Computed values

Q: What does rev-vdW-DF2 give for SiH3Cl adsorbed on Si-terminated Mo3Si(110) precovered with 5.9 I per nm² (1.35 nm² of surface per periodic cell)?
A: The Si–H bond distance in the adsorbate is 1.49 Å and the Si–Cl bond distance in the adsorbate is 2.07 Å.